Simulation summary

| Crystal | Space group | System | experimental value | Functional | Remark | Result |
|---|---|---|---|---|---|---|
| Rh3PtAl4 | P4/mmm | neutral point defect V_Pt, 32 atoms per supercell, pure elements as reference | - | optB88-vdW | doubtful: it includes the strain energy of another functional's geometry | formation energy E_f 1.2 eV |
| Ca3CoRhO6 | R-3c | neutral point defect V_Co, 44 atoms per supercell, pure elements as reference | - | r2SCAN+rVV10 | doubtful: it includes the strain energy of another functional's geometry | formation energy E_f 2.1 eV |
| Ta | Im-3m | (001) surface, 8.2 Å film | Ta (Im-3m): mean surface energy 2.5 J/m² (solid at melting point) | WC | doubtful: it includes the strain energy of another functional's geometry | E_surf 2.7 J m⁻² |
| Sc2InN | Cmcm | (001) facet, 4.5 Å thin film | - | HSE | - | density of states within about 0.2 eV of the Fermi energy 0.360 states/eV per atom |
| CsSnS3 | - | (110) film, about 7 Å thick, with Te for the outermost S | - | TM | - | EA 3.1 eV |
| Pb2Cd2S3Te | Cm | - | - | HSE | - | average volume per atom 26 A^3/atom |
| Hf2O | Pnnm | (010) facet, 8.5 Å thin film | - | N12-SX | doubtful: it includes the strain energy of another functional's geometry | E_surf 3.1 J m⁻² |
| La3Zn2Sn2 | Immm | neutral point defect V_La (7-fold site), 35 atoms per supercell | - | r2SCAN+D3(BJ) | - | density of states within about 0.4 eV of the Fermi energy 0.718 states/eV per atom |
| B5N4P | I-4 | (100) facet, 12.1 Å thin film | - | HSE | - | theoretical VBM–CBM gap 1.5 eV |
| hcp Fe | P63/mmc | - | - | PBEsol+DMFT | - | largest lasting magnetic moment of any d shell in the paramagnetic regime 0.310 μ_B; maximum instantaneous local moment of a d shell 1.855 μ_B |
| Ba5Ge2Bi | I4/mcm | neutral point defect V_Ba (14-fold site), 32 atoms per supercell, pure elements as reference | - | HSE | doubtful: it includes the strain energy of another functional's geometry | formation energy E_f 0.5 eV |
| LiTl2SbCl6 | C2/m | point defect Ge_Sb, 1-in-4 replacement | - | RS-DDH | - | theoretical max. energy gap near E_F 2.157 eV; theoretical occupied-unoccupied gap 1.756 eV; net magnetic moment of the simulation cell (spin only) 1 μ_B; max. atomic spin moment m_s 0.295 μ_B |
| Sn2Si5C6Ge | Cm | - | - | HSE | - | density of states within about 0.4 eV of the Fermi energy 0.083 states/eV per atom |
| Ni3AgAl4 | P4/mmm | neutral point defect Ni_Ag, 32 atoms per supercell, pure elements as reference | - | HSE | doubtful: it includes the strain energy of another functional's geometry | formation energy E_f -0.7 eV |
| SbVS4 | P2/m | 2D form, 3-layer-thick film | - | LDA | - | work function Φ 5.9 eV |
| MgLa2TiO6 | C2/m | point defect N_O (5-fold site), 1-in-18 replacement | - | GGA-PBEsol | - | net magnetic moment of the simulation cell (spin only) 1 μ_B; max. atomic spin moment m_s 0.575 μ_B |
| IrCo3Si2 | Pmc21 | neutral point defect Co_Ir, 24 atoms per supercell | - | r2SCAN+rVV10 | - | density of states within about 0.4 eV of the Fermi energy 0.603 states/eV per atom; spin polarisation in the vicinity of the Fermi level -41.86 %; net magnetic moment of the simulation cell (spin only) 11.55 μ_B; max. atomic spin moment m_s 1.427 μ_B |
| Ti3C2N | Immm | (010) facet, 10.6 Å thin film | - | GGA-PBEsol | - | density of states within about 0.2 eV of the Fermi energy 0.210 states/eV per atom |
| Mg2ScTaO6 | R3 | - | - | DD-r2SCANH | - | theoretical max. energy gap near E_F 7.266 eV; theoretical occupied-unoccupied gap 7.266 eV |
| Be8S7O | Imm2 | - | - | SevenNet-0 (machine-learned potential) | - | average volume per atom 14 A^3/atom |
| TiMnGa4 | P4/mmm | point defect Nb_Ti, 1-in-4 replacement | - | SevenNet-l3i5 (machine-learned potential) | - | substitution energy E_sub 0.6 eV |
| LaCo4Al | P-6m2 | point defect Sr_La, 1-in-6 replacement | - | GGA-PBEsol | - | unit cell dimension a 5.120 angstrom; cell parameter along the c axis 3.815 angstrom; ⟨d⟩ from the doped site to its 18 NNs 3.126 angstrom; volume change per atom 0.202 % |
| U4Ir4GaSn | P4/m | - | - | GGA-PBEsol | - | ρ_calc 16.18 g/cc; nearest-neighbor distance averaged over all atoms 2.741 angstrom; unit cell dimension a 7.464 angstrom; cell parameter along the c axis 3.518 angstrom; average distance d_avg from Sn to the 14 nearest atoms 3.251 angstrom; average distance d_avg from Ga to the 14 nearest atoms 3.163 angstrom |
| SrPdAl3 | - | film, in (100) orientation,, around 13 angstroms thick, outermost aluminum swapped out for gallium | - | GGA-PBEsol | - | work function Φ 3.8 eV |